Within HSE06, orthorhombic BaGa4O7 (Pmn21) is found to have an a of 13.26 Å, a b-axis lattice constant of 5.303 Å, a length of lattice vector c of 5.052 Å, a density ρ of 4.938 g/cc, a mean nearest-neighbour distance of 1.884 Å and a minimum first-shell coordination distance d_min of O of 1.808 Å.

Within PET-OMat-S (machine-learned potential), Hf3TiFe8 (R3m) (-0.75% biaxial strain in the (10-10) plane) is found to have an E_strained − E_unstrained of 1.106 meV/atom and a mean in-plane stress σ∥ (positive = tensile) of -1.703 GPa.

Within optB88-vdW, orthorhombic HfS4W (Cmm2) is found to have a mean atomic volume of 20.4 A^3/atom.

SrCr2O5 (P21/m) was studied in HISS, where its mean atomic volume equals 12.9 A^3/atom.

Within r²SCAN, TaTi2C (Cmmm) (on the lattice of HfTi2C) is found to have a mean nearest-neighbour distance of 2.150 Å and a mean Ta-site bond distance (CN = 2) of 2.303 Å.

Within PBEsol, monoclinic Ga4O12ScY3 (Pm) is found to have a mean atomic volume of 10.7 A^3/atom.

Within r²SCAN+rVV10, trigonal GeIn4STe6 (P-3m1) ((0001)-plane biaxial strain: -3%) is found to have a mean atomic volume of 28.5 A^3/atom.

Within MS1, Cu5SnSi (P4/mmm) is found to have a calculated energy gap of 0.00 eV.

rhombohedral Pb3Se3Te4Zn4 (R3m) (at the lattice parameters of Zn4Hg3Se3Te4) was studied in HSE06, where its calculated energy gap equals 0.69 eV.

monoclinic Au4Cu5Ta (C2/m) was studied in vdW-DF3-opt2, where its electronic DOS in a window of about ±0.2 eV centered on the Fermi energy equals 0.312 states/eV per atom.

hexagonal AgInSr (P-62m) was studied in vdW-DF2, where its calculated energy gap equals 0.00 eV.

hexagonal C2Hf3ScTe2 (P-6m2) was studied in LDA (remark: doubtful: it includes the strain energy of another functional's geometry), where its formation energy per atom equals -0.95 eV per atom.

Fe2Sn (P-3m1) was studied in PBEsol, where its formation energy per atom equals 0.12 eV per atom.

trigonal O9Sr3Ta2Ti (P-3m1) was studied in PBEsol, where its electronic DOS in a window of about ±0.4 eV centered on the Fermi energy equals 0.219 states/eV per atom.

Within MS-PBEl, monoclinic CoHfSi2Zr (C2/m) is found to have an electronic DOS in a window of about ±0.2 eV centered on the Fermi energy of 0.662 states/eV per atom.

Within ωB97X, NiZnC4N4 (P42/mcm) (at 9 GPa) is found to have a calculated energy gap of 9.88 eV.

Within WC, trigonal Li2SeTa2Te3 (P3m1) is found to have a calculated energy gap of 0.54 eV.

Within r²SCAN+D3(BJ), rhombohedral Bi6O12Os (R-3) is found to have an electronic DOS in a window of about ±0.4 eV centered on the Fermi energy of 0.318 states/eV per atom.

Within PBEsol, rhombohedral Cu3Ni3Pt (R3m) is found to have a density ρ of 11.43 g/cc, a mean nearest-neighbour distance of 2.487 Å, an a of 2.566 Å, a length of lattice vector c of 42.95 Å and a mean Ni-site bond distance (CN = 12) of 2.533 Å.

KrF2 (Fm-3m) (at 4 GPa) was studied in PET-OMat-S (machine-learned potential) (remark: doubtful: it includes the strain energy of another functional's geometry), where its relative enthalpy ΔH vs. the I4/mmm polymorph equals 529.8 meV/atom.

Cd7BeS6Se2 (P3m1) (-1% biaxial strain in the (11-20) plane) was studied in r²SCAN, where its average electron effective mass equals 0.17 m0.

triclinic As2S3 (P-1) (+0.5% strain applied along the [010] axis) was studied in rev-vdW-DF2, where its average electron effective mass equals 0.62 m0.

Cs4Ca2Cl4IBr3 (Amm2) (+0.5% uniaxial strain along [010]) was studied in PBEsol (remark: doubtful), where its hole effective mass mh* harmonically averaged over directions equals 1.571 m0.

Within r²SCAN, hexagonal AsC2PbV4 (P-6m2) is found to have a formation energy per atom of -0.46 eV per atom.